First-principles data

Compound; Case; Functional; Remark; Result
amorphous Si₄₂C₁₀O₆₄ cell representing H-free SiOC with 9 at.% C; reaction Si-O + CH3OH → Si-OCH3 + H-O of one molecule with one Si-O bond, one representative site, d(Si–O) = 1.67 Å, ∠Si–O–Si = 131°, attacked Si bound to 3 O + 1 C, leaving O to 2 Si; r2SCAN+rVV10; the glass is a bond-switching model; "transition-state ΔZPE with respect to the free molecule and the bare glass 0.01 eV; ZPE correction to the reaction energy (from the gas-phase molecule and pristine glass) 0.16 eV"
a-SiO_x with x = 1.75 (simulation cell: Si₄₀O₇₀); reaction Si-O + HCl → Si-Cl + H-O of one molecule with one Si-O bond, single typical site: bond length 1.62 Å, Si under attack with 4 O neighbors, departing O with 2 Si neighbors and a bond angle of 127°; r2SCAN+rVV10; "the glass is a bond-switching model; rough, as the saddle's unstable mode wasn't resolved"; transition-state ΔZPE with respect to the free molecule and the bare glass 0.09 eV
amorphous-phase Hf₂Si₂O₅N₂; reaction Si-O + H2 → Si-H + H-O of one molecule with one Si-O bond, 1.61 Å Si–O bond, the one site taken for a low TS, attacked Si neighbours 3 O and 1 N, leaving O neighbours 1 Si and 1 Hf, 97° to the bond; r2SCAN+rVV10; "a learned potential made the glass; other bonds change too; the attacked bond doesn't fully break; a higher saddle may lie on the way"; transition-state ΔZPE with respect to the free molecule and the bare glass 0.13 eV
a-SiO₂ with OH:Si = 1:6 (Si₃₆O₇₅H₆ cell); reaction Si-O + CH3OH → Si-OCH3 + H-O of one molecule with one Si-O bond, single typical site: bond length 1.64 Å, Si under attack with 4 O neighbors, departing O with 2 Si neighbors and a bond angle of 132°; r2SCAN+rVV10; "the glass is a bond-switching model; leaves out any barrier to the bond's final parting; includes a lasting rearrangement of the glass"; transition-state ΔZPE with respect to the free molecule and the bare glass -0.03 eV